Computed values

* I1 Nd4 O4 P1 [Cmcm, no. 63]: hybrid DFT (HSE06) (remark: 4f levels left out) theoretical minimum vertical gap between the valence and conduction bands 0.77 eV
* B-doped Si with a doping level of 10^20.5 cm⁻³ and a growth temperature of 1200 °C: VASP (PBEsol) (remark: in holes, at the solubility limit) log₁₀ of the upper limit on doping in cm⁻³ 20.22
* Ag2 O2 Pb1 (22-1) [C2/c, no. 15]: band alignment in G0W0 (on r2SCAN's bands) G0W0 ionization potential 4.93 eV, E_vac − E_CBM (G0W0, most stable face) 2.93 eV
* beryllium-doped GaAs with a dopant concentration of 10^19.2 cm⁻³, annealed at 400 °C after growth at 900 °C, an anion share of 0.7 and a hydrogen partial pressure of 10^−1 bar: VASP (PBEsol) (remark: in holes, at the solubility limit) log₁₀ of the upper limit on doping in cm⁻³ 20.89